Calculated properties

1. Co(0001) bonded to ZrO$_2$(100) (polar orthorhombic hafnia structure): r²SCAN+rVV10 spacing 1.51 Å
2. Ir(001) on SrF2(110) (fluorite structure): r²SCAN+rVV10 spacing 2.22 Å
3. Sb(0001) bonded to Si$_3$N$_4$(10$\bar{1}$0) (α-silicon nitride structure): r²SCAN+rVV10 spacing 2.47 Å
4. Ni(001) bonded to Nb$_2$O$_5$(100) (B-type pentoxide structure): r²SCAN+rVV10 spacing 1.68 Å
5. Cu(001) bonded to Al$_2$SiO$_5$(001) (andalusite structure): r²SCAN+rVV10 spacing 1.75 Å
6. Cr(110) bonded to BaO-terminated BaTiO$_3$(001) (cubic perovskite structure): r²SCAN+rVV10 (remark: the interface didn't stay intact) spacing 2.58 Å
7. Ir(111) bonded to ThO$_2$(110) (fluorite structure): r²SCAN+rVV10 spacing 2.46 Å
8. Cd(0001) bonded to ZrO$_2$($\bar{1}$11) (baddeleyite structure): r²SCAN+rVV10 spacing 2.44 Å